- Cs4Tl2Rh2BrCl11 in Pm, close pair: hybrid DFT (HSE06) shortest Br–Br distance 3.488 Å
- TiNb3MoNi in I4/mmm: r2SCAN+rVV10 formation energy -0.11 eV per atom
- MgPdCuO4 in Imma, neutral vacant copper site, supercell size: 28 atoms: DFT (r2SCAN) (remark: doubtful: the moment doesn't fit the electron count, so bands are partly filled on this k-mesh) cell spin magnetic moment 1.5 Bohr magnetons, highest spin moment of any atom 0.745 Bohr magnetons
- VPd2NiGe2 in P-4m2, (001) surface, 13.3 Å film: DFT (PBEsol) surface energy σ 0.98 J/m^2